Simulation summary

crystal, space group, system, theory, result
AgCsF5, "C2/m, No. 12", lattice parameters set to FrAgF5 values, HSE06, mean density of states in a window of roughly ±0.2 eV centred on EF 0.061 states/eV per atom
HHgPSi, "P3m1, No. 156", -, r²SCAN+rVV10, enthalpy of formation -0.04 eV atom⁻¹